| Crystal | Symmetry | Case | Theory | Result | experimental value |
|---|---|---|---|---|---|
| NaInO2 | I41/amd | - | r2SCAN | mass per unit volume 5.84 g/cc; ΔE vs. competing phases 58 meV per atom; cohesive energy of the solid 4.11 eV per atom | - |
| glaserite-type K3ScV2O8 | - | - | r2SCAN | mass per unit volume 3.06 g/cc; ΔE vs. competing phases -32 meV per atom; cohesive energy of the solid 5.55 eV per atom | - |
| Lu3PtTeI2 | R3m | - | optB86b-vdW | mass per unit volume 8.92 g/cc; ΔE vs. competing phases 53 meV per atom; Fermi-level density of states 0.58 per eV per atom | - |
| HfCd2B | P-3m1 | - | r2SCAN | mass per unit volume 10.08 g/cc; ΔE vs. competing phases 4 meV per atom; cohesive energy of the solid 4.09 eV per atom; Fermi-level density of states 0.28 per eV per atom | - |
| LaCuBC | P4/nmm | - | r2SCAN | mass per unit volume 6.50 g/cc; cohesive energy of the solid 5.67 eV per atom; Fermi-level density of states 0.307 per eV per atom | - |
| BiHfF7 | P42nm | - | r2SCAN | mass per unit volume 5.84 g/cc; ΔE vs. competing phases 36 meV per atom; cohesive energy of the solid 5.03 eV per atom | - |
| BaIr2 | P6/mmm | - | PBE | mass per unit volume 11.02 g/cc; ΔE vs. competing phases -49 meV per atom; cohesive energy of the solid 5.60 eV per atom; Fermi-level density of states 1.21 per eV per atom | - |
| vacancy-ordered double perovskite Cs2HfI6 | - | - | r2SCAN+rVV10 | mass per unit volume 5.16 g/cc; ΔE vs. competing phases -69 meV per atom; cohesive energy of the solid 3.34 eV per atom | - |
| MnFeP4 | P2/m | - | r2SCAN | mass per unit volume 5.01 g/cc; Fermi-level density of states 0.30 per eV per atom | - |
| CsCl-type VMn | - | - | r2SCAN | mass per unit volume 6.68 g/cc; cohesive energy of the solid 4.17 eV per atom; Fermi-level density of states 0.624 per eV per atom | - |
| rhombohedral Pb2ScNbO6 | R3 | - | r2SCAN | mass per unit volume 7.90 g/cc; ΔE vs. competing phases 13 meV per atom; cohesive energy of the solid 5.82 eV per atom | - |
| BaLuPt | P4/nmm | - | r2SCAN+rVV10 | mass per unit volume 9.53 g/cc; ΔE vs. competing phases 67 meV per atom; cohesive energy of the solid 5.15 eV per atom; Fermi-level density of states 1.22 per eV per atom | - |
| BaLaIr4 | F-43m | - | PBE | mass per unit volume 14.55 g/cc; ΔE vs. competing phases -10 meV per atom; cohesive energy of the solid 6.29 eV per atom; Fermi-level density of states 1.33 per eV per atom | - |
| RhPtSb | Pnma | - | r2SCAN | mass per unit volume 13.55 g/cc; ΔE vs. competing phases 53 meV per atom; cohesive energy of the solid 4.86 eV per atom; Fermi-level density of states 0.27 per eV per atom | - |
| CoNi2Ga3 | P-3m1 | - | r2SCAN | mass per unit volume 8.91 g/cc; ΔE vs. competing phases 59 meV per atom; cohesive energy of the solid 4.05 eV per atom; Fermi-level density of states 0.34 per eV per atom | - |
| Y2Pd6B | Fm-3m | - | r2SCAN | mass per unit volume 9.43 g/cc; ΔE vs. competing phases 5 meV per atom; cohesive energy of the solid 5.18 eV per atom; Fermi-level density of states 1.07 per eV per atom | - |
| Ba(BrO3)Br | R3m | - | r2SCAN | mass per unit volume 4.19 g/cc; ΔE vs. competing phases 366 meV per atom; cohesive energy of the solid 3.13 eV per atom | - |
| CdAlBSe4 | I-4 | - | r2SCAN+rVV10 | mass per unit volume 4.71 g/cc; ΔE vs. competing phases 40 meV per atom; cohesive energy of the solid 3.78 eV per atom | - |
| Cs4Li3F7 | P321 | - | r2SCAN | mass per unit volume 3.50 g/cc; ΔE vs. competing phases 49 meV per atom; cohesive energy of the solid 3.92 eV per atom | - |
| Sr2MnSbO6 | I4/m | - | r2SCAN+U | mass per unit volume 5.95 g/cc; ΔE vs. competing phases -23 meV per atom | - |
| Rh7Ga8H | P4mm | without spin polarization | r2SCAN | mass per unit volume 9.88 g/cc; cohesive energy of the solid 4.52 eV per atom; Fermi-level density of states 0.285 per eV per atom | - |
| CsRh2B2 | I4/mmm | - | r2SCAN+rVV10 | mass per unit volume 5.97 g/cc; ΔE vs. competing phases 94 meV per atom; cohesive energy of the solid 5.26 eV per atom; Fermi-level density of states 0.25 per eV per atom | - |
| NdNiSb | P63mc | - | r2SCAN | mass per unit volume 7.94 g/cc; Fermi-level density of states 0.366 per eV per atom | - |
| CaLaRh2Ge2 | Pmma | - | r2SCAN | mass per unit volume 6.97 g/cc; ΔE vs. competing phases 54 meV per atom; cohesive energy of the solid 4.98 eV per atom; Fermi-level density of states 0.49 per eV per atom | - |
| CmNiSi3 | I4mm | - | r2SCAN | mass per unit volume 8.13 g/cc; ΔE vs. competing phases 45 meV per atom; cohesive energy of the solid 5.08 eV per atom; Fermi-level density of states 0.23 per eV per atom | - |
| Ta7Mo2Sn | P4/nmm | - | r2SCAN+rVV10 | mass per unit volume 14.72 g/cc; cohesive energy of the solid 7.43 eV per atom; Fermi-level density of states 0.89 per eV per atom | - |
| IrPS | P21/c | - | r2SCAN | mass per unit volume 9.32 g/cc; ΔE vs. competing phases 220 meV per atom; cohesive energy of the solid 5.15 eV per atom; Fermi-level density of states 0.09 per eV per atom | IrPS (pyrite type): density 9.4 g/cm³ (298 K, X-ray density) |
| YZrRh2 | Pm-3m | - | r2SCAN+rVV10 | mass per unit volume 8.59 g/cc; ΔE vs. competing phases 31 meV per atom; cohesive energy of the solid 6.32 eV per atom; Fermi-level density of states 0.71 per eV per atom | - |
| RbTl(IO3)2 | R3m | - | r2SCAN | mass per unit volume 5.71 g/cc; ΔE vs. competing phases 0 meV per atom; cohesive energy of the solid 3.02 eV per atom | - |
| LaAuC | C2/m | - | r2SCAN+rVV10 | mass per unit volume 9.41 g/cc; cohesive energy of the solid 5.75 eV per atom; Fermi-level density of states 0.44 per eV per atom | - |
| BiB3O6 | P-3 | without spin polarization | r2SCAN | mass per unit volume 4.54 g/cc; cohesive energy of the solid 6.05 eV per atom | BiB3O6 (C2): density 4.896 g/cm³ |
| YOI | R-3m | - | rev-vdW-DF2 | mass per unit volume 5.49 g/cc | - |